compound	space group	functional	calculated E_gap [eV]	measured
α-Na₂MoO₄	-	DD-r2SCANH with spin-orbit coupling	8.0	optical gap 4.57 eV (absorption edge from [F(R)hv]^2 plot, UV-Vis diffuse reflectance)
Ni3Pt11	P2/m	r2SCAN	0.0	-